Calculated properties

Within HSE06+D3, AsSeCl [#156] (-1.5% biaxial strain in the (0001) plane) is found to have a computed band gap of 1.9 eV.
Within r2SCAN, Y2PtAg [#123] is found to have a computed band gap of 0.0 eV.
Y2Hf2GeSi [#99] (on the lattice of Y2Ti2GeSi) was studied in r2SCAN, where its computed band gap equals 0.0 eV.
Within MS2, SnSiO4 [#17] is found to have a computed band gap of 3.4 eV.
NaSr2NSe [#123] was studied in PBEsol, where its computed band gap equals 0.0 eV.
Within PBEsol, In2B3As3Sb2 [#44] (at 16 GPa) is found to have a computed band gap of 0.0 eV.
Sr3Sn2O7 [#65] (on the lattice of Ba3Sn2O7) was studied in DD-r²SCANH, where its computed band gap equals 4.6 eV.
Within r²SCAN+SOC, BaCdIn3 [#119] (-1% uniaxial strain along [100]) is found to have a computed band gap of 0.0 eV.